DFT results

At the r2SCAN+U+rVV10 level, infinite-layer NiLaO<sub>2</sub> shows an enthalpy of formation of -2.44 eV/atom.